Q: What does DFT-PBEsol give for substitutional Cl on the Se site in a sheet of PtTa2S4Se2 (substituted fraction x = 1/10)?
A: The work function is 5.12 eV.

Q: What does DFT-HSE06 give for a neutral vacancy on the Ga sublattice (site 2 of 4) in InGa4AlSb6 in Pm, No. 6 (cell size N_atoms = 24)?
A: The theoretical widest gap near the Fermi level is 0.642 eV and the theoretical gap between filled and empty levels is 0.000 eV.

Q: What does DFT-PBEsol give for Cs3PdH5 in P4/mbm?
A: The theoretical widest gap near the Fermi level is 1.930 eV and the theoretical gap between filled and empty levels is 1.930 eV.

Q: What does DFT (LDA) give for Al substituting for B in La2RhNiB2N2 in P-4m2 (12.5% Al)?
A: The density of states within about 0.4 eV of the Fermi level is 0.321 states/eV per atom.